N12 run on F6MgSi (No. 225) (remark: doubtful) finished: directionally averaged hole effective mass (harmonic mean) = 2.924 m0
GGA-PBEsol run on GaHg2LiTe4 (No. 121) finished: directionally averaged hole effective mass (harmonic mean) = 0.138 m0, VRH shear modulus G = 13.19 GPa, VRH Young's modulus = 35.09 GPa, C11 = 45.80 GPa, C12 = 28.08 GPa
r²SCAN run on As2CaO8Pt (No. 12) (remark: doubtful) finished: directionally averaged hole effective mass (harmonic mean) = 2.594 m0
GGA-PBEsol run on BGaLi2Se4 (No. 82) finished: directionally averaged hole effective mass (harmonic mean) = 0.423 m0, VRH shear modulus G = 21.16 GPa, VRH Young's modulus = 55.07 GPa, C11 = 72.64 GPa, C12 = 25.44 GPa
MGGAC run on BaSb2Te4 (No. 166) finished: directionally averaged hole effective mass (harmonic mean) = 0.313 m0
OFR2 run on AlSeSi (No. 166) finished: directionally averaged hole effective mass (harmonic mean) = 0.403 m0
r²SCAN run on ScVO4 (P2/c) finished: directionally averaged hole effective mass (harmonic mean) = 1.439 m0, VRH shear modulus G = 59.36 GPa, VRH Young's modulus = 158.9 GPa, relative total energy (I41/a phase taken as zero) = 29.14 meV/atom, Hill-averaged Poisson ratio = 0.338
GGA-PBEsol run on O2SSc2 (No. 15) finished: directionally averaged hole effective mass (harmonic mean) = 0.840 m0, VRH shear modulus G = 44.53 GPa, VRH Young's modulus = 121.0 GPa, Hill-averaged Poisson ratio = 0.358, longitudinal sound speed in the polycrystalline material = 7.331 km s⁻¹
r²SCAN run on Pb4CdS3Se2 (I4mm) finished: directionally averaged hole effective mass (harmonic mean) = 0.246 m0
r²SCAN run on Al3AsIn2Sb4 (No. 160) (remark: doubtful: the gap is so narrow that the bands may be inverted) finished: directionally averaged hole effective mass (harmonic mean) = 0.138 m0
GGA-PBEsol run on CaSnN2 (I-42d) finished: directionally averaged hole effective mass (harmonic mean) = 0.684 m0
r²SCAN+D3(BJ) run on BiI2O2Y (No. 99) finished: directionally averaged hole effective mass (harmonic mean) = 0.648 m0
mBJ run on CsAuO2 (C2/m) finished: directionally averaged hole effective mass (harmonic mean) = 1.660 m0
HSE run on Al2Ca2Ga2S5Se3 (No. 1) finished: directionally averaged hole effective mass (harmonic mean) = 1.215 m0, enthalpy of mixing ΔH_mix from the Cmcm end members CaGaAlS4 and CaGaAlSe4 = 0.268 meV/atom
r²SCAN run on As4Ga5Sb (No. 119) finished: directionally averaged hole effective mass (harmonic mean) = 0.093 m0, VRH shear modulus G = 43.56 GPa, VRH Young's modulus = 107.7 GPa, C11 = 134.3 GPa, C12 = 22.02 GPa
r²SCAN run on Al4P5Sc (No. 82) (remark: doubtful) finished: directionally averaged hole effective mass (harmonic mean) = 0.738 m0